Computed values

[r2SCAN] K₂TaVO₆ (P4/mmm): average volume per atom = 11.9 Å³ per atom